Computed values

According to r²SCAN+rVV10, ScAlO3 in R3c has a bulk modulus of 198 GPa. In experiments on ScAlO3 (orthorhombic perovskite, Pnma), the bulk modulus is 232 GPa (298 K).
At the SCAN level, In2SiGeO7 in No. 8 (remark: doubtful: it includes the strain energy of another functional's geometry) shows an energy of mixing from In2Si2O7 and In2Ge2O7 in the C2/m structure of 4.403 meV/atom.
At the DFT (PBEsol) level, Zr replacing Th in ThRhGa in No. 189 (16.7% Zr) shows a density of states within about 0.4 eV of the Fermi level of 0.660 states/eV per atom.
According to r2SCAN meta-GGA, Na2LiRh3O6 in No. 12 has a shortest distance between two atoms of 2.056 Å.
According to DFT (PBEsol), the (0001) facet of silver in No. 166 (14.2 Å film) has a work function of 4.60 eV. As measured, Ag (Fm-3m) has a work function of 4.52 eV.
At the DFT (PBE) level, the (11-20) facet of GaAlPSb in No. 160 (6.2 Å film) shows a surface energy of 0.57 J/m2.
According to DFT (PBEsol), the (1 0 0) facet of lanthanum orthoantimonate in No. 60 (8.1 Å film) has a surface energy of 1.17 J/m2.
According to DFT (PBEsol), 2H-aluminum nitride has a lattice constant a of 3.114 Å and a lattice constant c of 4.983 Å. In the lab, AlN (P63mc) shows a = 3.112, c = 4.982 Å (300 K).
At the DFT (PBE) level, AuInAsCl in Pmn21 shows a volume of 24.6 Å³/atom.
According to DFT (PBEsol), the (1 0 0) facet of HfVB2 in No. 31 (9.2 Å film) has a density of states within about 0.2 eV of the Fermi level of 0.567 states/eV per atom.
At the DFT (PBE) level, the (001) surface of Fe2Pt3Ni in P2/m (19.8 Å film) shows a work function of 5.13 eV.
At the HSE06 hybrid DFT level, Sb replacing Te (next to 1 Cd and 3 Zn) in Cd3ZnSeTe3 in No. 160 (1 in 12) (remark: doubtful) shows a net spin moment of the cell of 0.000 μB and a largest spin moment on one atom of 0.000 μB.
According to r2SCAN meta-GGA, the (010) surface of SnGeSb2Te5 in Cm (9.2 Å film) has a work function of 4.66 eV.
At the r2SCAN meta-GGA level, In6AsP2Sb3 in No. 157 shows a volume of 30.8 Å³/atom.
According to PBE+D3, the (110) surface of CdO in Fm-3m (11.8 Å film) (remark: doubtful) has a density of states within about 0.2 eV of the Fermi level of 0.131 states/eV per atom.
At the HSE06+D3(BJ) level, a (11-20) film of ZnSiAsSb (about 8 Å thick (on the ordered crystal's own axes), with Bi for the outermost As) shows an electron affinity of 4.15 eV.